{"compound": "Zn₄FeSc₂Ge₂", "space_group": "I4/mmm", "method": "DFT-PBEsol", "mean atomic volume [A^3/atom]": 16.4}